At the HSE06 level, AuSnSb (Pmn2₁) (in the NiSnSb lattice) shows a DOS near EF (about ±0.2 eV) of 0.354 states/eV per atom. At the TM level, ScNb₂Zn₆ (P6/mmm) shows a DOS near EF (about ±0.2 eV) of 0.631 states/eV per atom. According to PBEsol, IrNiSb (P4/nmm) has a DOS near EF (about ±0.2 eV) of 0.166 states/eV per atom, a direction-averaged Drude plasma frequency of 3.150 eV, an intraband plasma frequency ωp (E ∥ ab) of 3.340 eV, an ωp ∥ c of 2.732 eV, an orientation-averaged ρλ product of 33.73 10⁻¹⁶ Ω m² and a basal-plane resistivity scaling figure of merit (ρ0λ) of 30.41 10⁻¹⁶ Ω m². According to WC, WP₂ (Cmc2₁) (+2% (001) biaxial strain) has a DOS near EF (about ±0.2 eV) of 0.206 states/eV per atom. According to LDA, Co₂NiSn₃ (C2/m) has a DOS near EF (about ±0.2 eV) of 0.699 states/eV per atom. At the PBEsol level, Y₄Ge₂N (I4/mmm) shows a DOS near EF (about ±0.2 eV) of 0.717 states/eV per atom, a VRH shear modulus G of 49.73 GPa, an isotropic Young's modulus in the Voigt–Reuss–Hill (VRH) scheme of 125.7 GPa, a stiffness matrix element C11 of 191.0 GPa, a stiffness matrix element C12 of 28.13 GPa and a stiffness matrix element C13 of 50.13 GPa. According to N12, Zn₃ScS₄ (Cmmm) has a DOS near EF (about ±0.2 eV) of 0.361 states/eV per atom. According to r2SCAN+SOC, Mo₂W₅ (R-3m) (in the Ti₂W₅ lattice) has a DOS near EF (about ±0.2 eV) of 0.421 states/eV per atom.